First-principles data

At the r²SCAN+rVV10 level, a substrate-free HfO2 film with a thickness of 6 cation layers, cut parallel to the (111) plane of the polar Pca21 crystal (polar axis c, 1×2 cell, with 2 × (OH⁻ added on the positive face and H⁺ added on the negative face) per 90 Å² cell) (remark: not checked against measurements) shows a surface stress f along the 7.11 Å cell axis (f > 0 for tension) of 4.94 N/m, a surface stress component perpendicular to the 7.11 Å axis (positive in tension) of 3.47 N/m and a magnitude of the shear component of the surface stress along the 7.11 Å axis of 0.45 N/m.